First-principles data

AlMe2Cl adsorbed on 4H-SiC(0001), with one H on each top Si atom, associative (non-dissociative) adsorption at 1.02 nm⁻² by HSE06-D3//r²SCAN+rVV10 (remark: not checked against measurements) → energy of adsorption from one-half of an isolated [(CH3)2AlCl]2 molecule 0.16 eV
the aqueous cleavage of the Si-O bond of SiF3-OSi(OH)F2 (a cluster model of SiO2) by acid hydrolysis with H3O⁺, 3 further explicit waters, etchant at 1 mol/L, a second alternative to the lowest path found, associative path by PBE0-D3(BJ)/SMD//B3LYP-D4 (remark: this method missed its lab check; probably too high, as the hydronium must stay beside the bond) → Gibbs energy of activation at 25 °C taken as the largest increase from the reactants or any preceding minimum 76.1 kJ mol⁻¹